First-principles data

PdPb2/c-BN(001) Schottky junction | r²SCAN | areal energy density of the interface: 4.92 J m-2
trigonal HfSe2(0001) grown on cubic CdTe(110) | r2SCAN+rVV10 | work per unit area to separate the interface into two free surfaces: 0.19 J m-2 | closest atomic contact across the interface: 3.64 Å | interfacial dipole energy: 0.05 eV
tetragonal MoO2(100) grown on cubic MgAg(110) | r2SCAN+rVV10 | work per unit area to separate the interface into two free surfaces: 1.53 J m-2 | closest atomic contact across the interface: 1.92 Å | Φ(MoO2) − Φ(MgAg): 2.08 eV
orthorhombic LaCrO3(100) grown on cubic RbAu(110) | r2SCAN+rVV10 | work per unit area to separate the interface into two free surfaces: 1.03 J m-2 | closest atomic contact across the interface: 2.78 Å | interfacial dipole energy: 1.43 eV